When the clean Pd(111) surface after uptake of 11.4 H atoms/nm² (in-plane supercell area: 0.79 nm2) is calculated with r2SCAN+rVV10 (remark: r2SCAN+rVV10's magnetism here may be an artefact; this method missed its lab check on level shifts), the work function is 5.47 eV and the change in work function from the unmodified surface is 0.21 eV.

We ran DFT (r2SCAN) on the coincidence interface of Cu(111) with W(110) (domain matching at 10:8 surface unit cells, 5.3° twist, W carrying strains of -0.3% and -2.3%) (remark: this method missed its lab check; an idealized interface) and found that its work of adhesion is 3.78 J/m².

We ran B3LYP-D4/C-PCM with no outer waters on aqueous-phase [In(HO₂)(OH)(H₂O)₄]+ (octahedral, singlet, ligand bound by 1 O, protonated at O; ligand, in any protonation state: peroxide) and found that its bond length from In to the ligand's O is 2.114 Å, its bond length from In to hydroxide is 2.048 Å, its shortest bond length from In to water is 2.281 Å and its longest bond length from In to water is 2.306 Å.

We ran r2SCAN+rVV10 on MoCl5 adsorbed on a full inhibitor layer of dichlorodimethylsilane (bound by SiMe2Cl2 + H* → SiC2H6Cl* + HCl; 2.6 per nm²) on amorphous Si3N4 with 4.3 NH2 and 4.3 NH per nm² (1.16 nm² cell) (remark: not checked against measurements; its electronic state is in doubt; one patch of a glass that a learned potential made; the slab has a lower form) and found that its molecular adsorption energy (negative if bound) is -0.61 eV.